1. Ba3Pt7Ga2 (space group C2/m), Pt-site Au (6-fold site), 1 in 21: DFT (r2SCAN) energy of substitution 0.23 eV
2. L12 TiPt3(311) surface, 3.5 Å film: DFT (PBEsol) N(E) within ~0.2 eV of EF 0.929 states/eV per atom
3. Co2B2O5 (space group P-1): DFT (PBEsol) largest atomic spin magnetic moment 2.539 Bohr magnetons
4. CaInAlF6 (space group P312), Ca-site Na, 1 in 6: DFT (PBEsol) (remark: doubtful: the moment doesn't fit the electron count, so bands are partly filled on this k-mesh) calculated maximum gap around the Fermi energy 3.938 eV, calculated occupied-unoccupied gap 0.000 eV
5. TbAgTe2 (space group P-421m): DFT (r2SCAN) (remark: not the ground state) largest atomic spin magnetic moment 5.786 Bohr magnetons
6. Nb2In (space group I4/mmm): r2SCAN+SOC N(E) within ~0.4 eV of EF 0.808 states/eV per atom
7. IrCo3Si2 (space group Pmc21), neutral Ir-on-Co antisite (next to 4 Si), 24-atom cell, from the pure elements: PET-OMat-S (machine-learned potential) formation enthalpy 0.23 eV
8. Sc3Pd2Zn(110) surface (space group P4/mmm), 4.7 Å film: DFT (r2SCAN) workfunction 3.50 eV
9. BaPtBi (space group P-6m2), K substituting for Ba, 1 in 8: DFT (r2SCAN) unit-cell edge length a 4.717 Å, unit-cell edge length c 4.879 Å, average nearest-neighbor distance at the 12-coordinate dopant site 3.698 Å, lattice volume change on a per-atom basis -0.122 %
10. PtSbTe (space group P213), Pt-site Bi, 1 in 8: DFT (PBEsol) energy of substitution 2.18 eV
11. BaNiCu2(11-20) surface (space group R3m), 4.2 Å film: MS0 N(E) within ~0.2 eV of EF 0.592 states/eV per atom
12. NiAl7 (space group Fm-3m), neutral Ni vacancy defect, 64-atom cell: r2SCAN+rVV10 (remark: doubtful) N(E) within ~0.4 eV of EF 0.428 states/eV per atom